DFT-PBEsol run on HfO2 with the monoclinic P21/c structure, Eu acceptors on 12.5% of the cation sublattice, O-site vacancies (3.12%) providing charge compensation, 0 GPa, Hf28Eu4O62 quasirandom supercell, single configuration finished: direction-averaged clamped-strain static permittivity = 18.4, ε_min^S (static, smallest principal value) = 15.8, median principal value of the static relative permittivity tensor, constant strain = 18.8, ε_max^S (static, largest principal value) = 20.5
DD-RSH-CAM run on B3 AlP, Cr substituting for Al (CrAl) finished: nearest-neighbour distance dNN of Cr (neighbour: P), charge +1 = 2.39 Å, Δr(Cr) from the lattice site, q = +1 = 0.08 Å, nearest-neighbour distance dNN of Cr (neighbour: P), charge 0 = 2.40 Å, Δr(Cr) from the lattice site, q = 0 = 0.09 Å, nearest-neighbour distance dNN of Cr (neighbour: P), charge -1 = 2.43 Å, Δr(Cr) from the lattice site, q = -1 = 0.01 Å
PBE0-D3(BJ)//ωB97X-D3(BJ) run on the gas-phase dissociative electron attachment e⁻ + NbO2F → NbOF + O⁻ (remark: not checked against measurements) finished: thermodynamic threshold (T = 0 K) = 5.22 eV
r2SCAN + transition-state theory with a kT/h prefactor run on near-interface C dangling bond (top-layer C_Si, three C–C back bonds) in model 4 of polar-face 4H-SiC/SiO2, 0.9 Å into the 4H-SiC from interface 1, the Si face, (0001), of 4H-SiC against SiO2, total charge 0, reaction: C-H → bare C + H on a nearby anion (remark: one path at one site in one model; the same calculation in HSE06 missed its lab check) finished: common logarithm of the forward rate coefficient in s⁻¹, with zero-point correction, at 125 °C = -37.3, common logarithm of the forward rate coefficient in s⁻¹, with zero-point correction, at 400 °C = -16.5
PBEsol on r2SCAN geometries run on MoP [P-6m2], Al substituting for P (AlP) (remark: not checked against measurements) finished: Al impurity formation energy, referenced to bulk Al and bulk P = 1.83 eV
r2SCAN+rVV10//rev-vdW-DF2 run on reaction Mo(CH2CHCH2)Cp(CO)* → Mo(CH2CHCH2)(Cp)* + CO* on Mo(111) (remark: the same calculation in rev-vdW-DF2 missed its lab check) finished: activation barrier relative to the adsorbed reactant = 0.01 eV
LAK run on SrNi5P3 [Cmcm], r2SCAN-optimized geometry with lattice parameters a < c < b finished: Sharvin conductance per unit area through the (111) plane = 0.416 ×10¹⁵ S/m²
optB88-vdW//rev-vdW-DF2 run on surface species SiI3OCH(CH2N(CH3)2)(CH3) on Si-terminated NiSi2(111) (remark: the same calculation in rev-vdW-DF2 missed its lab check) finished: Ead (negative = bound) = -1.53 eV, formation energy (against CH4(g), NH3(g), H2O(g), SiH4(g), HI(g) and H2(g)) = -0.08 eV
DFT-r2SCAN run on wurtzite GaN with Fe on 25% of the cation sites, stress-free, one quasi-random Ga36Fe12N48 cell (remark: the same calculation in r2SCAN+rVV10 missed its lab check; the gap is narrow, which makes responses unsure; an electronic state is unsure) finished: optical dielectric constant normal to the c-axis = 6.38, optical dielectric constant along the c-axis = 6.63
DFT-PBEsol run on TiRuGe [Ima2], r²SCAN meta-GGA geometry, axes labelled b, a, c from longest to shortest finished: (ρ₀λ)_a, constant mean free path = 23.2 ×10⁻¹⁶ Ω m², b-axis ρ₀λ figure of merit in the constant-mean-free-path approximation = 78.8 ×10⁻¹⁶ Ω m², ρ₀λ product along c (constant mean free path approximation) = 58.5 ×10⁻¹⁶ Ω m², resistivity times electron mean free path (same λ for all states, from the directional mean of the conductivity) = 41.1 ×10⁻¹⁶ Ω m²
optB88-vdW//rev-vdW-DF2 run on orthorhombic RuB2 (remark: not checked against measurements; has imaginary modes) finished: temperature-dependent free energy of formation evaluated at 200 °C in the harmonic approximation = -0.261 eV/atom, temperature-dependent free energy of formation evaluated at 300 °C in the harmonic approximation = -0.263 eV/atom, temperature-dependent free energy of formation evaluated at 400 °C in the harmonic approximation = -0.264 eV/atom
DFT-HSE06 run on interstitial oxygen near the interface between amorphous Al2O3 and the underlying amorphous InGa3Zn2O8, d = 2.9 Å from interface 2 into a-Al2O3, bonding: 4 Al (q = +2), 3 Al (q = -2) (remark: one site in one model; this method missed its lab check) finished: Hubbard U of the defect level, U_eff, with q = 0 as the middle charge state = 1.61 eV, Hubbard U of the defect level, U_eff, with q = -1 as the middle charge state = -0.23 eV
scalar-relativistic r2SCAN run on iron–krypton neutral-atom pair in isolation, lowest state found, impact parameter b = 0, vs. Ecm (remark: not checked against measurements) finished: internuclear separation at closest approach for E = 1000 eV = 0.573 Å, internuclear separation at closest approach for E = 3000 eV = 0.3964 Å
ωB97M-V//ωB97X-D3(BJ) run on gaseous P(OMe)2, name: dimethoxophosphorus finished: P 3p character of the vertically ionized orbital = 79 %, O 2p character of the vertically ionized orbital = 14 %, RMS radius of the orbital vacated by vertical ionization = 1.6 Å
r2SCAN+rVV10 run on yttrium-doped tetragonal HfO2 (space group P42/nmc) with Y on 6.25% of its cation sites and compensating vacancies on 1.56% of its O sites, εxx = εyy = +3% referred to the polar phase's (001) plane, this phase's own lowest-energy orientation, one SQS realization, Hf30Y2O63 (remark: the tetragonal cell is distorted, and is tetragonal only on average) finished: volumetric mass density = 9.624 g cm⁻³, effective infrared-active mode frequency = 251 cm⁻¹
RPBE//rev-vdW-DF2 run on SiI2N(CH3)2 adsorbed on Si-terminated C49-TiSi2(021) (axes a < c < b) (remark: the same calculation in rev-vdW-DF2 missed its lab check; some starts fell apart, so it may be short-lived) finished: formation energy referenced to gas-phase CH4, NH3, SiH4, HI and H2 = 0.92 eV
r2SCAN-D4/SMD//B3LYP-D4 run on the aqueous cleavage of the In-N bond of [In(OH)3-NH2]⁻ (a cluster model of InN in an alkali) by HCl, 3 further explicit waters, etchant at 1 mol/L, its parts already together, a path on which the metal first binds the new group (remark: this method missed its lab check; includes the metal's uptake of water; the metal may hold too few waters) finished: Gibbs free energy of association of the separated reactants into the reactant complex at 25 °C = -123.9 kJ/mol, activation free energy from the separated reactants to the first transition state (In–Cl bond formation) at 25 °C = -104.1 kJ/mol, free energy at 25 °C of the intermediate with the bond unbroken and a new non-aqua ligand on the metal centre, relative to the isolated reactants = -139.1 kJ/mol, ΔG‡(TS2) with respect to the separated reactants for In–N bond scission at 25 °C = -100.5 kJ/mol, Gibbs free energy change from the separated reactants to the product complex at 25 °C = -121.2 kJ/mol
ωB97M-V//ωB97X-D3(BJ) run on gaseous NiBr(NH2), name: amidobromonickel (remark: spin-contaminated; lacks the spin-orbit correction) finished: N 2p character of the vertically ionized orbital = 91 %, Ni 3d character of the vertically ionized orbital = 7 %, RMS radius of the orbital vacated by vertical ionization = 1.2 Å
LAK on r2SCAN geometries run on amorphous indium-gallium oxide (1:1 In:Ga), In atom (bonded to 6 O at 2.11 to 2.39 Å), pristine structure from quench run 4 (remark: such values missed their lab check, which had only other elements; a learned potential made the glass) finished: C_Q (e²qQ/h) of ¹¹⁵In = 56 MHz
DFT-r2SCAN run on amorphous Ga-Zn oxide (Ga:Zn = 1:2), Zn atom (bonded to 4 O; 3.92 Å from the defect) at an O vacancy holding one H (charge +1; as H on metal; the missing O was bonded to 2 Ga and 1 Zn; nearest metals Ga at 1.8 Å, Zn at 1.9 Å, Zn at 2.5 Å, Ga at 3.2 Å and Zn at 3.6 Å) (remark: such values missed their lab check; a learned potential made the glass; includes a lasting rearrangement of the glass) finished: ⁶⁷Zn quadrupole coupling C_Q (eQV_zz/h) = 27.1 MHz, EFG tensor asymmetry = 0.80
DFT-r2SCAN run on a-In–Ga–Zn–O with cation ratio In:Ga:Zn = 2:1:2, Ga atom (bonded to 5 O; 3.50 Å from the defect) at interstitial H (charge -1; as H on metal; nearest metals Zn at 1.8 Å, In at 1.8 Å, Zn at 3.0 Å, Ga at 3.0 Å and In at 3.0 Å) (remark: not checked against measurements; a learned potential made the glass; usually not the lowest form at this charge; includes a lasting rearrangement of the glass; without the cell's charged background, about 0.2 eV higher per unit of positive charge; with the core hole its sign may differ) finished: Ga 1s binding energy shift in the initial-state approximation, relative to the Ga mean in the pristine film = -0.10 eV, change in the atom's initial-state Ga 1s binding energy on introducing the defect = -0.03 eV
ωB97X-D3(BJ) run on gaseous TiF(OH)3, name: fluorotrihydroxotitanium finished: stockholder (Hirshfeld) charge on Ti = 0.72 e, stockholder (Hirshfeld) charge on F = -0.26 e, sum of the O and H Hirshfeld charges in each hydroxo ligand = -0.16 e
transition-state theory on ωB97M-V//r2SCAN+rVV10 run on amorphous Ta2O5 with 4.7 OH per nm², carrying the product of O-H* + Ru(tmm)(CO)3 → O-Ru(CO)3(tmm·H)*, reaction Ru(CO)3(tmm·H)* + H2 → RuH(CO)3* + tmm·H2, 1.27 nm² cell, gas at 10 Pa (remark: not checked against measurements; one patch of a glass that a learned potential made; the slab has a lower form; with estimated vibrations) finished: lg(k/s⁻¹) for the reaction starting from the adsorbed state, 250 °C = -5.6
ωB97X-D3(BJ) run on gaseous ZnMe(NEtMe), name: (ethylmethylamido)(methyl)zinc finished: ZPE = 3.969 eV
rev-vdW-DF2 run on O* + HCl* → Cl* + OH* on Rh(111) (remark: not checked against measurements) finished: energy of reaction with all species adsorbed separately = -1.23 eV
rev-vdW-DF2 run on CNC(CH3)NCHO + O → CNC(CH3)NCO + OH reaction with all species adsorbed on Ir(111) (remark: this method missed its lab check) finished: activation barrier with respect to the separately adsorbed reactants = 2.23 eV
r2SCAN+rVV10 run on Sr adatom on free-standing tetravacancy graphene (missing one C and its 3 nearest neighbours) (remark: not checked against measurements; leaving the opening costs more) finished: Eb for penetration through the sheet, from the landing site = 2.01 eV
DFT-r2SCAN run on monoclinic HfO2, interstitial In (In_i), minimum-energy geometry along the jump path (remark: a rival form or path lies close; not checked against measurements) finished: ΔV_rel (q = +3, EF = EV) = 14.1 Å³, relaxation volume (charge state +3, electron reservoir at the CBM) = 16.7 Å³
DFT-r2SCAN run on interstitial O in amorphous In-Ga-Zn oxide (In:Ga:Zn = 1:1:2), mean over sites, Fermi level at the conduction band minimum, against ½O2 (remark: a learned potential made the glass; not checked against measurements, and a related check on crystals missed) finished: formation energy in charge state 0 = 0.73 eV, formation energy in charge state -2 = -0.92 eV
r2SCAN+rVV10 run on Zn adatom on free-standing graphene with a divacancy (remark: not checked against measurements; a trap on the path costs more to leave) finished: Eb for penetration through the sheet, from the landing site = 0.24 eV
HSE06 at r2SCAN's lattice run on 4H-SiC, Cl-H pair (Cl_C–H_i), 4H polytype, charge 0, Cs symmetry, local vibrational mode: the highest of 3, mainly a stretch of Si-H finished: harm. freq. = 2254 cm⁻¹
ωB97M-V//ωB97X-D3(BJ) run on gas-phase dissociative ionization e⁻ + HfEt(NMe2) → HfEt + NMe2⁺ + 2 e⁻ (remark: not checked against measurements; the spin-orbit correction may lower a closed shell slightly too much; a ground state's spin is unsure; the ion is taken intact, though it has a lower isomer) finished: thermodynamic threshold (T = 0 K) = 12.76 eV